Crystal  Space group  Functional  Refractive index at 589 nm (at 19° from a)  Refractive index at 589 nm (at 34° from b)  Refractive index at 589 nm (at 25° from c)
C11H15N3O3  P-1  r2SCAN+rVV10 shifted to the HSE06 gap  1.53  1.75  1.97